Computed values

An O atom (bonded to 2 In, 1 Ga and 1 Zn; 2.75 Å from the defect) at an O vacancy holding one H (charge -1; as H on metal; the missing O was bonded to 1 In, 2 Ga and 1 Zn; nearest metals Ga at 1.6 Å, Ga at 1.6 Å, Zn at 2.1 Å, In at 2.1 Å and In at 3.7 Å) in amorphous In-Ga-Zn oxide (In:Ga:Zn = 2:1:1) was studied in r2SCAN meta-GGA (remark: such values missed their lab check; a learned potential made the glass; it may ionize in a larger cell; metals trap two of the electrons, and in HSE06 such forms are almost never as stable as charge +1), where its quadrupole coupling C_Q of ¹⁷O equals 2.45 MHz and its field-gradient asymmetry η equals 0.86.